r²SCAN run on monoclinic Al3GaIn2P6 (Cm, No. 8) finished: mean nearest-neighbour (NN) distance of gallium for a coordination number of 4 = 2.450 Å, mean nearest-neighbour (NN) distance of aluminum for a coordination number of 4 = 2.449 Å
r²SCAN run on Ga6PAs5 (Cm) finished: mean nearest-neighbour (NN) distance of gallium for a coordination number of 4 = 2.438 Å
HSE06+D3 run on monoclinic Al3GaIn2Se6 (Cm, No. 8) finished: mean nearest-neighbour (NN) distance of gallium for a coordination number of 4 = 2.506 Å, mean nearest-neighbour (NN) distance of aluminum for a coordination number of 4 = 2.476 Å
r²SCAN run on monoclinic ordered Sr0.5Ca0.5Co2GaB (C2, No. 5) finished: mean nearest-neighbour (NN) distance of gallium for a coordination number of 4 = 2.258 Å, mean nearest-neighbour (NN) distance of boron for a coordination number of 4 = 2.046 Å
r²SCAN run on triclinic Al3As4GaIn2Sb2 (P1, No. 1) finished: mean nearest-neighbour (NN) distance of gallium for a coordination number of 4 = 2.548 Å
HSE06 run on monoclinic ordered In0.6Al0.3Ga0.1P (C2, No. 5) finished: mean nearest-neighbour (NN) distance of gallium for a coordination number of 4 = 2.407 Å, mean nearest-neighbour (NN) distance of aluminum for a coordination number of 4 = 2.400 Å
r²SCAN run on monoclinic ordered Al0.5In0.375Ga0.125N (Cm, No. 8) finished: mean nearest-neighbour (NN) distance of gallium for a coordination number of 4 = 1.961 Å, mean nearest-neighbour (NN) distance of indium for a coordination number of 4 = 2.109 Å
HSE06 run on Al3GaSe6 (Cm) finished: mean nearest-neighbour (NN) distance of gallium for a coordination number of 4 = 2.434 Å, mean nearest-neighbour (NN) distance of aluminum for a coordination number of 4 = 2.409 Å
HSE06 run on orthorhombic ordered CuIn0.25Ga0.25Al0.5S2 (Amm2, No. 38) finished: mean nearest-neighbour (NN) distance of gallium for a coordination number of 4 = 2.319 Å
HSE06 run on monoclinic ordered In0.25Al0.25Ga0.5P0.75As0.25 (Pm, No. 6) finished: mean nearest-neighbour (NN) distance of gallium for a coordination number of 4 = 2.414 Å, mean nearest-neighbour (NN) distance of aluminum for a coordination number of 4 = 2.393 Å
r2SCAN+D3(BJ) run on monoclinic ordered Al0.5Ga0.5Se (Cm, No. 8) finished: mean nearest-neighbour (NN) distance of gallium for a coordination number of 4 = 2.486 Å, mean nearest-neighbour (NN) distance of aluminum for a coordination number of 4 = 2.436 Å
HSE06 run on monoclinic ordered AgAl0.75Ga0.25S2 (C2, No. 5) finished: mean nearest-neighbour (NN) distance of gallium for a coordination number of 4 = 2.286 Å, mean nearest-neighbour (NN) distance of aluminum for a coordination number of 4 = 2.260 Å
HSE06+D3 run on monoclinic ordered In0.25Ga0.75Te0.25Se0.5S0.25 (Pm, No. 6) finished: mean nearest-neighbour (NN) distance of gallium for a coordination number of 4 = 2.492 Å, mean nearest-neighbour (NN) distance of indium for a coordination number of 4 = 2.634 Å
r²SCAN run on triclinic ordered KIn0.75Ga0.25S2 (P1, No. 1) finished: mean nearest-neighbour (NN) distance of gallium for a coordination number of 4 = 2.297 Å
HSE06 run on ScGaAl8N10 (Cm) finished: mean nearest-neighbour (NN) distance of gallium for a coordination number of 4 = 1.961 Å, mean nearest-neighbour (NN) distance of scandium for a coordination number of 4 = 2.058 Å
r²SCAN run on monoclinic BGa2InP4 (Pm, No. 6) finished: mean nearest-neighbour (NN) distance of gallium for a coordination number of 4 = 2.359 Å, mean nearest-neighbour (NN) distance of indium for a coordination number of 4 = 2.492 Å
HSE06 run on AlGa3Se4TeS (Pm) finished: mean nearest-neighbour (NN) distance of gallium for a coordination number of 4 = 2.444 Å, mean nearest-neighbour (NN) distance of aluminum for a coordination number of 4 = 2.422 Å
r²SCAN run on orthorhombic ordered CuIn1.5Ga1.5P2S2 (I222, No. 23) finished: mean nearest-neighbour (NN) distance of gallium for a coordination number of 4 = 2.348 Å
PBEsol run on monoclinic ordered In0.5Al0.25Ga0.25Se (Pm, No. 6) finished: mean nearest-neighbour (NN) distance of gallium for a coordination number of 4 = 2.533 Å, mean nearest-neighbour (NN) distance of aluminum for a coordination number of 4 = 2.527 Å
r²SCAN run on AlGa4Sb3Se3 (Pmm2) finished: mean nearest-neighbour (NN) distance of gallium for a coordination number of 4 = 2.551 Å
HSE06+D3 run on triclinic ordered Al1.5Ga0.5Te5 (P1, No. 1) finished: mean nearest-neighbour (NN) distance of gallium for a coordination number of 4 = 2.654 Å
r²SCAN run on monoclinic Al3Ga3N7Sc (Cm, No. 8) finished: mean nearest-neighbour (NN) distance of gallium for a coordination number of 4 = 1.959 Å
rev-vdW-DF2 run on monoclinic ordered In0.25Ga0.75S (Cm, No. 8) finished: mean nearest-neighbour (NN) distance of gallium for a coordination number of 4 = 2.404 Å, mean nearest-neighbour (NN) distance of indium for a coordination number of 4 = 2.535 Å
r²SCAN run on Rb2AlGaSe3S (P1) finished: mean nearest-neighbour (NN) distance of gallium for a coordination number of 4 = 2.385 Å